First-principles data

HSE gives petříčekite (CuSe₂) (r2SCAN-optimized geometry with lattice parameters c < a < b) a Sharvin conductance per unit area through the (111) plane of 0.564 ×10¹⁵ S/m².